With rev-vdW-DF2//r2SCAN+rVV10, we obtain for the etch step COF2(g) → COF (on 1 Hf and 1 O) + F (on 2 Hf) (COF2 breaking its C-F bond) on bare amorphous HfO2 (1.19 nm² cell) (remark: not checked against measurements; one patch of a glass that a learned potential made) an E_ads before reaction (negative = bound) of -0.91 eV and a reaction energy referenced to the separated reactants of -2.61 eV.
Calculations on the reaction Si3H8(g) + H* → SiH3* + Si2H6(g) (exchange with a surface group; the molecule's Si atom gives one of its own H atoms to the leaving group, and takes the surface's) at a surface Si atom on H-covered Si(110) (1.25 nm² cell) with r2SCAN+rVV10 (remark: not checked against measurements) yield an E_ads before reaction (negative = bound) of -0.31 eV, a reaction energy from separated reactants to separated products of -0.14 eV, a reaction energy from separated reactants to adsorbed products, before desorption of -0.34 eV and an E_des of the gaseous product of 0.20 eV.
Calculations on the etch step (*O)3Si(OSi(CH3)3) + HF(g) → (*O)3SiF + Si(CH3)3(OH)(g) (HF replacing OSi(CH3)3) on amorphous SiO2 surface with OSiMe3 and OH coverages of 2.1 and 2.1 nm⁻², respectively (reacting Si initially has O nearest neighbors at 1.59, 1.61, 1.65 and 1.65 Å and loses its bond to the one at 1.59 Å, 1.45 nm² cell) with rev-vdW-DF2//r2SCAN+rVV10 (remark: not checked against measurements; one patch of a glass that a learned potential made; one site of one small amorphous model) yield an adsorption energy E_ads before reaction (negative = exothermic) of -0.42 eV, a reaction energy from separated reactants to separated products of 0.12 eV, a reaction energy from separated reactants to adsorbed products of -0.39 eV and a desorption energy of the gas-phase product of 0.51 eV.
With HSE06-D3(BJ)//r2SCAN+rVV10 with a CCSD(T) cluster correction, we obtain for the etch step (*Si)Ge(OH)3 + H2O(g) → *SiH + Ge(OH)4(g) (H2O breaking the last Ge-Si back bond; once the site has reacted with 2 H2O) on Si0.5Ge0.5(100)-(2×1), with one H on each dimer atom (at the Ge that starts bonded to O at 1.78, O at 1.79, O at 1.80 and Si at 2.39 Å, whose 2.39 Å bond breaks, 1.22 nm² cell) (remark: not checked against measurements; one random arrangement of the alloy) an adsorption energy E_ads before reaction (negative = exothermic) of -0.40 eV.
Calculations on the ligand transfer O* + Hacac → O-H* + acac*, which hands acac to a top Mo atom (originally bonded to 6 O) on adsorbate-free α-MoO3(010) (1.29 nm² surface cell) with RPBE//r2SCAN+rVV10 (remark: not checked against measurements; the slab may be too thin) yield an E_ads before reaction (negative = bound) of 0.25 eV, a reaction energy referenced to the separated reactants of 1.79 eV and an energy of reaction at the most stable site found, referenced to the separated reactants of 1.63 eV.
Calculations on the reaction SiH3Cl(g) → SiH3* + Cl* (dissociative adsorption; SiH3 goes to the C atom and Cl to the Si atom) at two bonded surface atoms (bare Si and bare C) on 4H-polytype SiC(11-20) otherwise covered by H (1.07 nm² surface cell) with rev-vdW-DF2//r2SCAN+rVV10 (remark: not checked against measurements) yield an E_ads before reaction (negative = bound) of -0.55 eV and an energy of reaction, from isolated reactants to product of -2.48 eV.
With HSE06-D3(BJ)//r2SCAN+rVV10, we obtain for the reaction Si2H6(g) → Si2H5* + H* (dissociative adsorption; Si2H5 goes to the Ge rest atom and H to the Ge adatom) at an adatom and the nearest rest atom (bare Ge and bare Ge) on clean germanium (111) surface with a 2×2 array of adatoms (1.66 nm² surface cell) (remark: not checked against measurements) an E_ads before reaction (negative = bound) of -0.54 eV and an energy of reaction, from isolated reactants to product of -1.34 eV.
Calculations on the etch step ClF3(g) → ClF2 (near the surface, with no covalent bond to it) + F (on 1 S), where the ClF2 is held as an anion (ClF3 breaking its Cl-F bond) on monolayer MoS2 (1.40 nm² surface cell) with HSE06-D3(BJ)//r2SCAN+rVV10 (remark: not checked against measurements) yield an E_ads before reaction (negative = bound) of -0.32 eV and a reaction energy referenced to the separated reactants of -0.36 eV.
Calculations on the reaction O-H* + AlCl3 → O-AlCl2* + HCl (first ligand exchange) on hydroxylated h-La2O3(0001) with 10.0 OH/nm² (1.20 nm² surface cell) with r2SCAN+rVV10 (remark: not checked against measurements) yield an E_ads before reaction (negative = bound) of -3.57 eV, a reaction energy from separated reactants to separated products of -2.43 eV, a reaction energy from separated reactants to adsorbed products, before desorption of -2.91 eV and an E_des of the gaseous product of 0.49 eV.
With ωB97M-V//r2SCAN+rVV10 with a CCSD(T) cluster correction, we obtain for the reaction H2(g) + Cl* → H* + HCl(g) (exchange with a surface group; the two bonds swap partners) at a surface Si atom on Cl-covered pseudomorphic Si0.75Ge0.25(001)-2×1 with the in-plane lattice of Si, film strain −1.0% (2.36 nm² surface cell) (remark: not checked against measurements; one random arrangement of the alloy) an E_ads before reaction (negative = bound) of -0.04 eV, a reaction energy from separated reactants to separated products of 0.70 eV, a reaction energy from separated reactants to adsorbed products, before desorption of 0.53 eV and an E_des of the gaseous product of 0.17 eV.
With rev-vdW-DF2//r2SCAN+rVV10, we obtain for the etch step NF3(g) → 2 F (each on 1 W) + NF (on 1 O) (NF3 breaking its N-F bond) on bare (001) surface of monoclinic WO3 (1.08 nm² surface cell) (remark: not checked against measurements) an E_ads before reaction (negative = bound) of -0.31 eV and a reaction energy referenced to the separated reactants of -1.93 eV.
With rev-vdW-DF2//r2SCAN+rVV10, we obtain for the reaction GaCH3(g) + NH2* → NH(GaH(CH3))* (insertion in a surface bond) at a surface Ga atom on otherwise H-covered GaN(0001) (H on three top atoms in four, a neighbouring Ga bears H, 1.05 nm² cell) (remark: not checked against measurements; the surface rearranged as it relaxed) an E_ads before reaction (negative = bound) of -2.62 eV and an energy of reaction, from isolated reactants to product of -1.72 eV.
With HSE06-D3(BJ)//r2SCAN+rVV10, we obtain for the etch step *NH + HBr(g) → Br (on 1 Si) + *NH-H (HBr splitting its H-Br bond; once the site has reacted with 1 HBr) on clean (10-10)-oriented β-Si3N4 surface (1.32 nm² surface cell) (remark: not checked against measurements) an adsorption energy E_ads before reaction (negative = exothermic) of -0.54 eV.
With HSE06-D3(BJ)//r2SCAN+rVV10 with a ωB97M-V cluster correction, we obtain for the reaction SiHCl3(g) → SiHCl2* + Cl* (dissociative adsorption; SiHCl2 goes to the Sn atom and Cl to the Si atom) at the two atoms of one dimer (bare Si and bare Sn) on otherwise H-covered Si(001) with a (2×1) reconstruction (2.36 nm² surface cell) (remark: not checked against measurements) an E_ads before reaction (negative = bound) of -0.54 eV and an energy of reaction, from isolated reactants to product of -2.03 eV.
With rev-vdW-DF2//r2SCAN+rVV10, we obtain for the reaction H(g) + Cl* → HCl(g) (abstraction by a radical) at a surface C atom on (111) surface of diamond covered with hydrogen except at the reaction site (neighbouring C site occupied by H, cell area 0.88 nm²) (remark: not checked against measurements) an E_ads before reaction (negative = bound) of -0.05 eV, a reaction energy from separated reactants to separated products of -0.85 eV, a reaction energy from separated reactants to adsorbed products, before desorption of -1.04 eV and an E_des of the gaseous product of 0.19 eV.